DFT results

According to LAK on r2SCAN geometries, a Ga atom (bonded to 4 O at 1.79 to 1.90 Å) in non-crystalline InGaZnO4 (defect-free, quenched sample 4) (remark: such values missed their lab check; a learned potential made the glass) has a ⁷¹Ga NMR quadrupolar coupling parameter C_Q of -24.3 MHz.